Calculated properties

SnTaS2Se2 (P-3m1, No. 164), neutral antisite tin on the tantalum sublattice (Sn_Ta), vs. pure elements, 24 atoms/cell; revTPSS (remark: doubtful: it includes the strain energy of another functional's geometry); formation energy 1.8 eV